Computed values

orthorhombic ruthenium diboride, (100) surface, 10.0 Å film by GAM (remark: doubtful: it includes the strain energy of another functional's geometry) -> E_surf 2.75 J/m2
monoclinic Ti₃Se₄ (No. 12), (110) surface, 6.7 Å film by PET-OMat-S (machine-learned potential) -> E_surf 0.66 J/m2
monoclinic Sn₂GaIn₆ (No. 12), (001) surface, 10.1 Å film by LDA -> E_surf 0.52 J/m2
orthorhombic BiSn₂Sr₂ (No. 65), (110) surface, 13.1 Å film by HSE06 (remark: doubtful: it includes the strain energy of another functional's geometry) -> E_surf 0.53 J/m2
VMo4Si3 (I4/mcm), (101) surface, 8.6 Å film by r2SCAN -> E_surf 2.53 J/m2
tetragonal Pd₂Ca₂Sr (No. 127), (100) surface, 11.8 Å film by MACE-MPA-0 (machine-learned potential) -> E_surf 0.55 J/m2
trigonal Ga₂Co₂Ge (No. 164), (10-10) surface, 10.2 Å film by HSE06 (remark: doubtful: it includes the strain energy of another functional's geometry) -> E_surf 1.89 J/m2
hexagonal yttrium fluoroselenide (No. 194), (10-10) surface, 10.5 Å film by PET-MAD-S 1.6+D3(BJ) (machine-learned potential) -> E_surf 1.15 J/m2
D024 ZrPt3 (P63/mmc), (0001) surface, 6.9 Å film by PET-OMAD-S (machine-learned potential) -> E_surf 1.87 J/m2
tetragonal Pt₇Ti (No. 139), (100) surface, 9.7 Å film by LDA (remark: doubtful: it includes the strain energy of another functional's geometry) -> E_surf 2.75 J/m2
trigonal ZnCd₅Te₆ (No. 157), (10-10) surface, 6.8 Å film by PBEsol -> E_surf 0.26 J/m2
trigonal SnCuAuAg (No. 156), (11-20) surface, 6.3 Å film by PBEsol -> E_surf 0.83 J/m2
monoclinic Pd₂Co₅ (No. 12), (001) surface, 15.1 Å film by PBEsol -> E_surf 2.05 J/m2
tetragonal Ni₂PtRu (No. 123), (110) surface, 7.4 Å film by HSE06 (remark: doubtful: it includes the strain energy of another functional's geometry) -> E_surf 2.55 J/m2
tetragonal VHf₂C₃ (No. 139), (110) surface, 4.5 Å film by r2SCAN+SOC (remark: doubtful: it includes the strain energy of another functional's geometry) -> E_surf 1.64 J/m2
CrPtNi3 (C2/m), (010) surface, 5.4 Å film by r2SCAN -> E_surf 2.62 J/m2
tetragonal PtCr (No. 123), (101) surface, 8.7 Å film by PBEsol (remark: not the ground state; doubtful: the cells may be in different spin or electronic states, so their differences needn't come from the stated change) -> E_surf 2.20 J/m2
monoclinic GaMgAs (No. 5), (100) surface, 11.1 Å film by PBEsol -> E_surf 0.54 J/m2
tetragonal BiSc₃Te₂ (No. 139), (110) surface, 11.7 Å film by r2SCAN-L (remark: doubtful: it includes the strain energy of another functional's geometry) -> E_surf 0.32 J/m2
Rb2MgCl2Br2 (I4/mmm), (100) surface, 7.5 Å film by PET-MAD-S 1.6 (machine-learned potential) -> E_surf 0.27 J/m2
rhombohedral RbBS₂ (No. 167), (10-10) surface, 7.6 Å film by PBEsol -> E_surf 0.30 J/m2
orthorhombic YbNi (No. 62), (010) surface, 11.7 Å film by LDA (remark: doubtful: it includes the strain energy of another functional's geometry) -> E_surf 1.38 J/m2
Ca2NF (Fd-3m), (001) surface, 12.3 Å film by HSE06 -> E_surf 0.63 J/m2
monoclinic MoWZrN₂ (No. 9), (010) surface, 7.8 Å film by r2SCAN -> E_surf 2.48 J/m2